First-principles data

| Crystal | Case | Method | Remark | Result |
|---|---|---|---|---|
| β-ZrF4(-111) | ligand transfer F* + SiBr4 → Br* + SiFBr3, which hands Br to a top Zr atom (originally bonded to 6 F), 1.80 nm² cell | rev-vdW-DF2//r2SCAN+rVV10 | not checked against measurements | pre-reaction adsorption energy, negative for a bound state -0.40 eV; ΔE (separated reactants → separated products) -0.18 eV; reaction energy from the separated reactants to the adsorbed products, before desorption -0.59 eV; energy of the desorbed gaseous product relative to its adsorbed state 0.41 eV |
| Nb/RuAl(110) (single adatom, bare surface) | - | transition-state theory on r2SCAN+rVV10 with rev-vdW-DF2's prefactor | this method missed its lab check on barriers; the program warned about an electronic state; the slab's magnetism may be an artefact | k_hop per path along the easiest direction (T = 25 °C) 1.1e-11 s⁻¹; k_hop per path along the easiest direction (T = 100 °C) 5.8e-07 s⁻¹; k_hop per path along the easiest direction (T = 250 °C) 0.14 s⁻¹; k_hop per path along the easiest direction (T = 400 °C) 140 s⁻¹ |